We ran rev-vdW-DF2 on a (001)-oriented surface of Ta2Hf2C3 (C2/m) (slab thickness = 15.9 Å) and found that its density of states within about 0.2 eV of the Fermi level is 0.414 states/eV per atom. We ran BLYP+D3(BJ) on a neutral Na vacancy (site 1 of 2) in Na2CdSnO4 (P2/m) (32-atom cell) and found that its net spin moment of the cell is 1 μB and its largest spin moment on one atom is 0.117 μB. When HfY2P3 (I4/mmm) is calculated with rev-vdW-DF2 (remark: doubtful: it includes the strain energy of another functional's geometry), the formation energy is -1.54 eV per atom. We ran HSE06 hybrid DFT on PtIrYSi2 (P4/nmm) and found that its density of states within about 0.4 eV of the Fermi level is 0.254 states/eV per atom. We ran HSE06 hybrid DFT on a (100)-oriented surface of AlZnZr2 (I4/mmm) (slab thickness = 6.4 Å) and found that its calculated band gap is 0.00 eV. When a (010)-oriented surface of BiInCuCo (Pmc2_1) (slab thickness = 5.5 Å) is calculated with BEEF-vdW (remark: doubtful: it includes the strain energy of another functional's geometry), the surface energy is 0.34 J/m². When a (001)-oriented surface of Pt2Co (Cmcm) (slab thickness = 9.5 Å) is calculated with optPBE-vdW, the density of states within about 0.2 eV of the Fermi level is 1.255 states/eV per atom, the spin polarisation near the Fermi level is -48.08 % and the largest spin moment on one atom is 1.958 μB. We ran rMS-RPBEl on a 2D sheet of NiPtS4 (P2/m) (2 monolayers) and found that its ionization potential is 5.56 eV. When a (110)-oriented surface of Al5Ni2CoRu2 (P4/mmm) (slab thickness = 6.2 Å) is calculated with HSE06 hybrid DFT, the density of states within about 0.2 eV of the Fermi level is 0.286 states/eV per atom, the spin polarisation near the Fermi level is 4.39 % and the largest spin moment on one atom is 1.522 μB. When a (11-20)-oriented surface of Mo3Ta4 (R3m) (slab thickness = 9.1 Å) is calculated with DFT (PBEsol), the surface energy is 2.85 J/m². We ran DFT (PBEsol) on CdZn3SSe2Te (Pm) and found that its hole mass (harmonic mean over directions) is 0.184 m_e, its shear modulus (Hill average) is 23.62 GPa, its Young's modulus (Hill average) is 62.49 GPa, its highest zone-centre vibration of the computed cell is 273.9 cm⁻¹, its energy of mixing from Cd4SSe2Te and Zn4SSe2Te in the Amm2 structure is 16.49 meV/atom and its Poisson's ratio (Hill average) is 0.323. We ran r2SCAN+D3(BJ) on Zn3Cd2S5 (Cm) and found that its calculated smallest direct gap is 2.102 eV. When a (0001) film of Y4Ru2Ag (about 8 Å thick (on the ordered crystal's own axes), with Gd for the outermost Y) is calculated with DFT (PBEsol), the density of states within about 0.2 eV of the Fermi level is 0.845 states/eV per atom, the spin polarisation near the Fermi level is -25.42 % and the largest spin moment on one atom is 6.963 μB. When a (110)-oriented surface of BiAlNi2Ti2 (I-42d) (slab thickness = 8.3 Å) is calculated with HISS+SOC (remark: doubtful: it includes the strain energy of another functional's geometry), the surface energy is 1.85 J/m². When Ti replacing W in W2Ta (I4/mmm) (1 out of 18) is calculated with HSE06 hybrid DFT, the density of states within about 0.4 eV of the Fermi level is 0.507 states/eV per atom. We ran optB88-vdW on NiRuTa2Si2 (R3m) and found that its calculated widest gap near the Fermi level is 0.702 eV and its calculated gap between filled and empty levels is 0.702 eV. When the (100) surface of Ba2TbNbO6 (I4/m) (11.9 Å film) is calculated with r2SCAN meta-GGA, the net magnetic moment is 0.60 μB per atom. When VBa2O4 (I4/mmm) is calculated with sX-LDA, the calculated band gap is 3.02 eV. We ran HISS on a (101)-oriented surface of SnGaMg4 (P4/mmm) (slab thickness = 15.2 Å) and found that its work function is 3.74 eV. We ran HSE06 hybrid DFT on a (100)-oriented surface of Sn2Ru2Mg (P4/mbm) (slab thickness = 7.4 Å) and found that its work function is 4.37 eV. When Al replacing Zn (4-fold site) in GaZn3Pt4Sr2 (C222) (1 out of 9) is calculated with HSE06 hybrid DFT, the density of states within about 0.4 eV of the Fermi level is 0.289 states/eV per atom. When a (110)-oriented surface of RhCaN (P4/mmm) (slab thickness = 10.1 Å) is calculated with BLYP, the density of states within about 0.2 eV of the Fermi level is 0.409 states/eV per atom. When AlPd2ScSr (I-4m2) is calculated with r2SCAN+D3(BJ)-ATM, the volume is 21.5 Å³ per atom. We ran DFT-LDA on the (100) surface of YSc2Sb3 (I4/mmm) (8.4 Å film) (remark: doubtful: it includes the strain energy of another functional's geometry) and found that its surface energy is 1.23 J/m². When Ag8V5Ti (Amm2) is calculated with DFT (PBEsol) (remark: doubtful), the density of states within about 0.4 eV of the Fermi level is 0.947 states/eV per atom, the spin polarisation near the Fermi level is 13.20 % and the largest spin moment on one atom is 1.773 μB. When the (010) surface of CaScAuTe3 (P21/m) (10.3 Å film) is calculated with HSE06 hybrid DFT, the calculated smallest direct gap is 0.834 eV. We ran DFT (PBEsol) on AlScRb2F4Cl4 (I4/mmm) and found that its volume is 20.8 Å³ per atom. We ran DFT (PBEsol) on SnAl2PbO6 (Amm2) and found that its volume is 11.3 Å³ per atom. When the (001) surface of Mg5TiIr6 (Immm) (19.5 Å film) is calculated with r2SCAN+D3(BJ), the density of states within about 0.2 eV of the Fermi level is 0.419 states/eV per atom. When a (001) film of YbPdZn (about 8 Å thick) is calculated with r2SCAN meta-GGA, the density of states within about 0.2 eV of the Fermi level is 0.447 states/eV per atom. We ran r2SCAN meta-GGA on a (10-10)-oriented slab of Zn2Ni2Ge (≈14-Å-thick layer with the outermost Ni substituted by Co, indices in the ordered crystal's lattice basis) and found that its density of states within about 0.2 eV of the Fermi level is 0.439 states/eV per atom, its spin polarisation near the Fermi level is -5.55 % and its largest spin moment on one atom is 1.289 μB. We ran EAM (force field) on Pd2Au8Ag (C2/m) and found that its shear modulus (Hill average) is 32.82 GPa, its Young's modulus (Hill average) is 92.36 GPa, its Poisson's ratio (Hill average) is 0.407, its longitudinal speed of sound in a polycrystal is 3.473 km/s, its transverse speed of sound in a polycrystal is 1.376 km/s and its elastic Debye temperature is 182.3 K.